First-principles data

## interfacial diffusion of Mg at the Cu(111)/TaN(0001) coincidence interface with Ta-terminated WC-type TaN, matched at 4:3 surface cells, rotated by 30°, TaN strained by -0.6% and -0.6%
r²SCAN results
remark: this method missed its lab check; an idealized interface
migration barrier of the pair of substitutional Mg and a vacancy on Cu sites (along [-101]): 0.91 eV
migration barrier of the pair of substitutional Mg and a vacancy on Cu sites (along [1-21]): 0.91 eV